Simulation summary

## interstitial H near the interfaces of SiO2 on 4H-SiC(0001) and (000-1), 1.6 Å into the amorphous SiO2 from interface 1, the Si face, (0001), of 4H-SiC against SiO2, bonded to 1 O at charge +1, bonded to 1 Si at charge -1
TASK results
remark: one site in one model; its depth differs with its charge; the same calculation in HSE06 missed its lab check
position of the +1/-1 charge transition level relative to the valence-band maximum of 4H-SiC: 2.03 eV